DFT results

* hcp Dy (P63/mmc): rVV10 (remark: 4f moments left out) spin moment of Dy 0.00 μB; vs experimental value: ordered moment 9.5 μB (for Dy, same in ferromagnetic and helical states, neutron diffraction)